Computed values

| Formula | Space group | Case | Method | Remark | Change in relaxed ideal work of fracture per Pb atom (energy at the new surface minus that in the bulk, negative if embrittling) [eV] | Relative change in relaxed cleavage energy compared with the pristine crystal [%] |
|---|---|---|---|---|---|---|
| copper (Cu) | Fm3̄m | brittle cleavage along a (111) sheet of Pb solutes occupying Cu lattice sites, Pb areal density 4.52 nm⁻², i.e. 1 per 4 in-plane primitive cells, uncharged cell, interlayer spacing 2.06 Å at the cut | RPBE on rescaled r²SCAN geometries | the same calculation in r2SCAN missed its lab check | -2.15 | -66.2 |